Simulation summary

compound	space group	case	functional	remark	result	measured
LaZnSn	Ima2	+1.6% uniaxial strain along [010]	PET-MAD-S 1.6 (machine-learned potential)	doubtful: it relaxed to a cell whose proportions differ from the given one's by over 8%	total energy per atom referenced to zero strain 1.692 meV atom⁻¹; tension-positive uniaxial stress 1.312 GPa	-
CoPtCu2	P2/m	-	EAM (force field)	-	compression modulus 172 GPa	-
RbSrMnO3	Cmce	-	PBE+U	-	calculated lowest unoccupied minus highest occupied band energy on the Brillouin-zone sampling grid (can exceed the band gap, 0 if smaller than 0.1 eV) 0.13 eV	-
PtNiGe2	Pmn21	-	PBE	-	volume 15.6 Å3/atom	-
LiAlTi2O6	Pmm2	at 9 GPa	r2SCAN	-	calculated direct band gap 1.830 eV	-
Mn3CoSi4	R3	-3% uniaxial strain along [0001]	PBE	-	mean strain normal to the load axis 0.731 %	-
Ba3ZrTi2O9	Amm2	(001) biaxial strain, ε_∥ = +2%, ε_⊥ = 0	r2SCAN+D3(BJ)-ATM	-	calculated bandgap 2.55 eV	-
EuNaInHg	P4/nmm	-	PBE	-	calculated density 7.229 g/cm^3; mean nearest-neighbour distance 3.306 angstrom; lattice constant a 5.332 angstrom; c-axis lattice parameter 7.924 angstrom; Eu-site bond length averaged over the 14 nearest neighbours 3.541 angstrom	-
MgCd3	P-6m2	-	PBE	-	near-Fermi-level density of states (DOS, window half-width ≈ 0.2 eV) 0.358 states/eV per atom; G_VRH 9.11 GPa; polycrystalline Young's modulus (Hill) 25.49 GPa; C11 50.70 GPa; C12 34.15 GPa; C13 36.65 GPa	MgCd3 (P63/mmc): shear modulus = 11 GPa (Voigt average from measured stiffnesses)
Ag2Li2Ta3NbO12	R3	+1.6% biaxial strain in the (0001) plane	PBEsol	-	volume 11.6 Å3/atom	-
Sr2HfTiO6	Pmm2	-	PBEsol	-	E_f -3.36 eV atom⁻¹	-
Cs2S3	Cmc21	ε_biax = +2% in the (010) plane	PBEsol	without LO-TO splitting	highest optical phonon frequency at Γ 461 cm-1	-
Si5Ge3	P-43m	ε_biax = -1.2% in the (111) plane	PBE	-	hole effective mass (harmonic mean over directions) 0.173 m_0; total energy per atom referenced to zero strain 3.738 meV atom⁻¹; ⟨σ_∥⟩ (tension positive) -2.374 GPa	-
La2Ru3Fe3Si4	P2/m	-1.5% [010] uniaxial strain	MACE-MPA-0 (machine-learned potential)	-	total energy per atom referenced to zero strain 1.007 meV atom⁻¹; tension-positive uniaxial stress -1.244 GPa	-
Bi2FeAlO6	R3	+2.4% uniaxial strain along [1-100]	PBE	not the ground state	largest atomic spin magnetic moment 3.918 μ_B; total energy per atom referenced to zero strain 0.989 meV atom⁻¹; tension-positive uniaxial stress 0.330 GPa	-
zincblende GaN	-	-	HSE06@PBE	-	calculated bandgap 3.03 eV	band gap = 3.3 eV (zincblende, 0 K, direct)
HfTe2	P-3m1	-	r2SCAN+rVV10	-	lowest optical-branch frequency at the BZ center (negative for an imaginary mode) 92.47 cm-1	-
Ti2SiGe	C2/m	+1.2% biaxial strain in the (001) plane	PET-MAD-S 1.6 (machine-learned potential)	-	volume 15.4 Å3/atom	-
InGaBi2	P3m1	-	PBEsol	-	near-Fermi-level density of states (DOS, window half-width ≈ 0.2 eV) 0.100 states/eV per atom	-
Pb2ZrTiO6	Cm	-	PBEsol	-	volume 13.6 Å3/atom	-
W2NbCrN4	P3m1	ε_biax = -1% in the (0001) plane	CHGNet 0.3.0 (machine-learned potential)	-	volume 10.0 Å3/atom	-
HfZrO4	Pmmn	+0.8% biaxial strain in the (001) plane	PBE	-	lattice constant a 3.634 angstrom; cell parameter along the b axis 3.634 angstrom; c-axis lattice parameter 10.48 angstrom; calculated density 8.010 g/cm^3; mean nearest-neighbour distance 2.079 angstrom; shortest Hf–neighbor distance in the first coordination shell 2.074 angstrom	-
LaBiSc2O6	P3m1	at 2.5 GPa	PBE	-	lattice constant a 3.642 angstrom; c-axis lattice parameter 11.90 angstrom; calculated density 6.481 g/cm^3; mean nearest-neighbour distance 2.202 angstrom; shortest La–neighbor distance in the first coordination shell 2.325 angstrom; maximum distance from La to its first-shell neighbors 2.479 angstrom	-
SnGe3Si2N8	Pm	-	SevenNet-0 (machine-learned potential)	-	compression modulus 165 GPa	-